Simulation summary

zincblende cadmium oxide; DFT-r2SCAN; mean Bader basin volume V_Bader of Cd: 17.7 Å^3; mean Bader basin volume V_Bader of O: 14.9 Å^3
ErNa3S6Y2 (C2/m); DFT-r2SCAN; mean Bader basin volume V_Bader of Na: 9.3 Å^3; mean Bader basin volume V_Bader of Er: 14.7 Å^3; mean Bader basin volume V_Bader of Y: 14.3 Å^3; mean Bader basin volume V_Bader of S: 33.1 Å^3
HoS4SiTl (P21/m); r2SCAN+rVV10; mean Bader basin volume V_Bader of Tl: 30.1 Å^3; mean Bader basin volume V_Bader of Ho: 15.4 Å^3; mean Bader basin volume V_Bader of Si: 5.3 Å^3; mean Bader basin volume V_Bader of S: 29.0 Å^3
C2La4Se (R-3m); r2SCAN+rVV10; mean Bader basin volume V_Bader of La: 28.5 Å^3; mean Bader basin volume V_Bader of C: 20.6 Å^3; mean Bader basin volume V_Bader of Se: 30.2 Å^3